Calculated properties

Mg3Ga2S6 [R3], (10-11) facet, outermost layer a half layer of S, subsurface Ga and, on the other side, outermost layer a half layer of S, subsurface Mg and S by r2SCAN -> average surface energy 0.69 J/m2, average isotropic surface stress (positive = tensile) -0.1 N/m
SrNi2Fe(PO4)3 [Imma], (010) facet, outermost layer a half layer of O, subsurface a half layer of SrPO2, a half layer of O and NiO2 by r²SCAN+U -> occupied surface-state energy relative to the VBM 0.57 eV, empty surface state depth below E_C 0.22 eV, scalar surface stress ½ Tr f (positive if tensile) 1.4 N/m
lanthanum tritelluride [Cmcm], lanthanum vacancy (V_La) diffusion, path: the easiest by r²SCAN+rVV10 on a learned potential's paths -> migration barrier E_m 2.25 eV
TiTaBi [P4/nmm] by r²SCAN+rVV10 -> strain ε of the layer when freed from the bulk 0.3 %, interlayer spacing in the crystal 11.44 Å, shortest interlayer contact 4.10 Å
TiSi2O6 [C2/c], Cl on O's site, site 8f at 0.14 0.24 0.22 by r²SCAN with HSE06 band edges (remark: further charges may be stable) -> (0/+1) donor level above the valence band 3.52 eV, (0/+1) donor level below the conduction band 1.70 eV
CaCuSb [P63/mmc], antimony-site vacancy (VSb), growth conditions giving the lowest defect formation energy by r²SCAN with HSE06 band edges (remark: further charges may be stable) -> formation energy (E_F = E_g/2) 1.62 eV
Rb2CdCl4 [I4/mmm], (110) surface, ending in half a plane of Cl over Rb2CdCl2 by r²SCAN+rVV10 -> scalar surface stress ½ Tr f (positive if tensile) 0.3 N/m
CrB-type manganese monoboride, dilute solid solution of gallium by r2SCAN (remark: it replaces Mn) -> ΔH_soln (at solute saturation) 1.78 eV, relaxation volume ΔV_rel 2.6 Å³ per solute atom
Cu3NbSe2S2 [Cmm2], substitutional magnesium impurity at the copper site (MgCu), Wyckoff position 4c at (0.25, 0.25, 0.48), growth conditions giving the defect its lowest formation energy by r²SCAN with HSE06 band edges (remark: further charges may be stable) -> formation energy (E_F = E_g/2) 1.70 eV
DyNiBi [F-43m], (100) surface, ending in DyBi over Ni by r2SCAN -> work function φ 3.1 eV
TiSnO4 [Cm], F on O's site, site 2a at 0.12 0 0.78 by r²SCAN with HSE06 band edges (remark: further charges may be stable) -> number of unpaired electrons in the +1 charge state 0.00, number of unpaired electrons in the 0 charge state 1
CdGa4Sb4S [R3m], (11-20) facet, outermost layer CdGa4Sb4S, subsurface CdGa4Sb4S by r²SCAN+rVV10 -> scalar surface stress ½ Tr f (positive if tensile) 0.4 N/m